Calculated properties

## (101) ZnRu$_{5}$Nb$_{4}$ surface in P4/mmm, #123, 12.3 Å film
r2SCAN results
electronic density of states near the Fermi level (within about 0.2 eV): 0.524 states/eV per atom

## (100) Cu$_{2}$AgNi surface in I4/mmm, #139, 5.6 Å film
WC results
remark: doubtful
electronic density of states near the Fermi level (within about 0.2 eV): 0.606 states/eV per atom

## (11$\bar{2}$0) Pd$_{3}$Mg$_{2}$Sb surface in P$\bar{3}$m1, #164, 6.8 Å film
r²SCAN+D3(BJ) results
electronic density of states near the Fermi level (within about 0.2 eV): 0.492 states/eV per atom

## (010) ZrGe surface in Cmcm, #63, 20.1 Å film
vdW-DF-cx results
electronic density of states near the Fermi level (within about 0.2 eV): 0.524 states/eV per atom

## GaTi$_{2}$N, thin film exposing the (11$\bar{2}$0) face, about 9 Å thick (on the ordered crystal's own axes)
HSE06 results
electronic density of states near the Fermi level (within about 0.2 eV): 0.381 states/eV per atom

## HfRhCuZn in F-43m, (110) surface, 10.9 Å film
HSE06 results
electronic density of states near the Fermi level (within about 0.2 eV): 0.553 states/eV per atom

## Co$_{3}$Fe$_{2}$, thin film exposing the (0001) face, about 8 Å thick ({111} on the underlying cubic axes), with Ni for the outermost Co
PBEsol results
electronic density of states near the Fermi level (within about 0.2 eV): 0.944 states/eV per atom
DOS spin polarization near E$_{F}$: -70.55 %
largest local magnetic moment (spin contribution): 2.798 μB

## (11$\bar{2}$0) β-Nb$_{2}$C surface, 5.4 Å film
HSE06 results
electronic density of states near the Fermi level (within about 0.2 eV): 0.556 states/eV per atom

## (110) AlAg surface in P4/mmm, #123, 10.1 Å film
HSE06 results
remark: doubtful
electronic density of states near the Fermi level (within about 0.2 eV): 0.314 states/eV per atom

## Co2AgCu in I4/mmm, (100) surface, 7.1 Å film
r2SCAN results
electronic density of states near the Fermi level (within about 0.2 eV): 0.580 states/eV per atom
DOS spin polarization near E$_{F}$: -58.49 %
largest local magnetic moment (spin contribution): 2.048 μB

## (010) Al$_{4}$Ni$_{2}$ScCa surface in Amm2, #38, 10.0 Å film
HSE06 results
electronic density of states near the Fermi level (within about 0.2 eV): 0.433 states/eV per atom

## (110) Ir$_{2}$Sc$_{3}$Mg surface in P4/mmm, #123, 6.6 Å film
PBEsol results
remark: doubtful
electronic density of states near the Fermi level (within about 0.2 eV): 0.885 states/eV per atom

## CeTeCl in P4/nmm, #129
PBEsol results
electronic density of states near the Fermi level (within about 0.2 eV): 2.866 states/eV per atom
DOS spin polarization near E$_{F}$: 98.52 %
largest local magnetic moment (spin contribution): 0.952 μB

## (110) Ag$_{2}$MgTeSe$_{4}$ surface in Imma, #74, 8.3 Å film
PBEsol results
electronic density of states near the Fermi level (within about 0.2 eV): 0.329 states/eV per atom

## (110) Nb$_{2}$TiCN$_{2}$ surface in I4/mmm, #139, 8.7 Å film
EV93 results
electronic density of states near the Fermi level (within about 0.2 eV): 0.418 states/eV per atom

## (11$\bar{2}$0) Ga$_{2}$LaGe$_{2}$ surface in P$\bar{3}$m1, #164, 8.8 Å film
BEEF-vdW results
electronic density of states near the Fermi level (within about 0.2 eV): 0.570 states/eV per atom

## Cu$_{2}$PtMn in I4/mmm, #139
PBEsol results
electronic density of states near the Fermi level (within about 0.2 eV): 0.414 states/eV per atom
mean Fermi speed: 5.787 10⁵ m/s
DOS spin polarization near E$_{F}$: -13.12 %
polycrystalline shear modulus in the Voigt-Reuss-Hill approximation: 69.57 GPa
E$_{VRH}$: 185.1 GPa
elastic stiffness coefficient c$_{11}$: 239.0 GPa

## ScZr2Zn6 in P6/mmm
PBEsol results
electronic density of states near the Fermi level (within about 0.2 eV): 0.748 states/eV per atom
polycrystalline shear modulus in the Voigt-Reuss-Hill approximation: 64.46 GPa
E$_{VRH}$: 160.7 GPa
elastic stiffness coefficient c$_{11}$: 216.4 GPa
elastic stiffness coefficient c$_{12}$: 52.42 GPa
elastic stiffness coefficient c$_{13}$: 75.52 GPa

## ScPtGaAl, (110) film, about 12 Å thick (on the ordered crystal's own axes)
HSE06 results
electronic density of states near the Fermi level (within about 0.2 eV): 0.392 states/eV per atom

## La2Rh2Pd in P4/mbm, (101) surface, 3.4 Å film
PBEsol results
electronic density of states near the Fermi level (within about 0.2 eV): 0.472 states/eV per atom

## (110) MgCa$_{2}$Sr$_{2}$ surface in I4/mmm, #139, 11.7 Å film
PBEsol results
electronic density of states near the Fermi level (within about 0.2 eV): 1.156 states/eV per atom

## Pd$_{3}$La$_{3}$Ge, thin film exposing the (010) face, about 9 Å thick (on the ordered crystal's own axes)
r2SCAN results
electronic density of states near the Fermi level (within about 0.2 eV): 0.666 states/eV per atom

## CuPd$_{2}$Fe, thin film exposing the (100) face, about 8 Å thick ({110} on the underlying tetragonal axes), with Ag for the outermost Cu
PBEsol results
electronic density of states near the Fermi level (within about 0.2 eV): 0.802 states/eV per atom
DOS spin polarization near E$_{F}$: -61.72 %
largest local magnetic moment (spin contribution): 3.266 μB

## (101) PtMo surface in P4/mmm, #123, 4.5 Å film
LDA (VWN) results
remark: doubtful
electronic density of states near the Fermi level (within about 0.2 eV): 1.207 states/eV per atom

## (11$\bar{2}$0) Nb$_{3}$TiC$_{3}$ surface in R3m, #160, 7.7 Å film
TM results
electronic density of states near the Fermi level (within about 0.2 eV): 0.677 states/eV per atom

## In$_{3}$Y$_{4}$Mg, thin film exposing the (100) face, about 10 Å thick ({110} on the underlying cubic axes), with Pb for the outermost In
HSE12s results
electronic density of states near the Fermi level (within about 0.2 eV): 0.616 states/eV per atom

## BiZnTi, thin film exposing the (001) face, about 14 Å thick ({001} on the underlying tetragonal axes), with Sb for the outermost Bi
HSE06 results
electronic density of states near the Fermi level (within about 0.2 eV): 0.450 states/eV per atom

## (100) CrB-type NbB surface, 8.2 Å film
optB88-vdW results
electronic density of states near the Fermi level (within about 0.2 eV): 0.573 states/eV per atom

## (010) Ir$_{2}$Ti surface in Cmmm, #65, 11.8 Å film
optB88-vdW results
electronic density of states near the Fermi level (within about 0.2 eV): 0.771 states/eV per atom

## (11$\bar{2}$0) Ni$_{3}$PdCo surface in R3m, #160, 5.1 Å film
LDA results
electronic density of states near the Fermi level (within about 0.2 eV): 1.651 states/eV per atom
DOS spin polarization near E$_{F}$: -81.43 %
largest local magnetic moment (spin contribution): 1.915 μB

## AuBi in Fm-3m, (110) surface, 18.6 Å film
r2SCAN results
electronic density of states near the Fermi level (within about 0.2 eV): 0.476 states/eV per atom

## AlGa$_{2}$Pd$_{2}$, thin film exposing the (10$\bar{1}$0) face, about 11 Å thick (on the ordered crystal's own axes)
HSEsol results
electronic density of states near the Fermi level (within about 0.2 eV): 0.326 states/eV per atom